{"compound": "AuY4C2S", "space_group": "P-6m2", "method": "DFT (r2SCAN)", "ε2^inter(0.5 eV)": 3.9, "ε2^inter(0.75 eV)": 6.6, "ε2^inter(1 eV)": 5.7, "ε2^inter(1.25 eV)": 3.9, "ε2^inter(1.5 eV)": 11, "ε2^inter(2 eV)": 11}
{"compound": "Rh2CdIn", "space_group": "Fm-3m", "method": "DFT (r2SCAN)", "electron occupation of the 5p subshell per indium atom": 2.3, "occupied In 5p band center relative to the Fermi level [eV]": -3.40}
{"compound": "Sn2Be2As3P", "space_group": "C2", "system": "119Sn Mössbauer spectroscopy", "method": "DFT (r2SCAN)", "Sn Mössbauer shift δ (w.r.t. CaSnO3 or SnO2) [mm/s]": 1.76, "QS(Sn) [mm/s]": -0.13, "electric field gradient Vzz at Sn [×10²¹ V/m²]": 1.37, "(Vxx − Vyy)/Vzz at the Sn site": 0.90}
{"compound": "Pd2NdGe", "space_group": "Pnma", "method": "DFT (r2SCAN)", "ε2^inter(3 eV)": 12, "ε2^inter(5 eV)": 7.6}
{"compound": "ScCo4Al", "space_group": "F-43m", "method": "r2SCAN+SOC", "orbital moment of Sc for a-axis magnetisation [μ_B]": -0.010, "orbital moment of Co for a-axis magnetisation [μ_B]": 0.075}
{"compound": "UAg3S4", "space_group": "P2/c", "method": "DFT (r2SCAN)", "hole effective mass mh* at 3° to the [101] axis [mₑ]": 0.36, "hole effective mass along b [mₑ]": 0.41, "hole effective mass mh* at 5° to the [10−1] axis [mₑ]": 19}
{"compound": "Rh7Ir3", "space_group": "C2/m", "method": "DFT (r2SCAN)", "bare Drude plasma energy [eV]": 8.52, "smallest principal value of unscreened ħω_p [eV]": 7.76, "lowest plasmon excitation energy [eV]": 9.10, "Q_LSP (−ε′/ε″) at 633 nm": 0.96, "solar absorptance αs (opaque) [%]": 17, "T_lum (film thickness 10 nm) [%]": 9}
{"compound": "PuLi2Cs3Br9", "space_group": "P-3m1", "method": "r2SCAN+rVV10 shifted to the HSE06 gap", "calculated absorption onset energy minus bandgap [eV]": 0.41, "threshold energy for direct absorption of 10 per micrometer [eV]": 4.49, "direct absorption coefficient at 589 nm [per μm]": 3.8, "limiting efficiency of a 0.5-micrometre-thick solar cell based on the direct absorption spectrum [%]": 22.1}
{"compound": "NdLiGeO4", "space_group": "Pbcn", "method": "DFT (r2SCAN)", "remark": "4f levels left out", "band-gap shift per unit pressure [meV/GPa]": 42.2, "calculated dE_g/d ln V [eV]": -5.75, "calculated derivative of the smallest direct gap with respect to ln V [eV]": -5.75, "incompressibility K [GPa]": 136}
{"compound": "ZnAgKSe2", "space_group": "Cmme", "method": "hybrid DFT (HSE06)", "calculated band gap [eV]": 2.25}
{"compound": "Mg3Si9B36C", "space_group": "R3m", "method": "DFT (r2SCAN)", "bulk modulus K [GPa]": 168}
{"compound": "CeK3Br6", "space_group": "P2_1/c", "method": "r2SCAN+U", "barycentre of the filled part of the Br 4p band referenced to the valence band edge Ev [eV]": -2.24}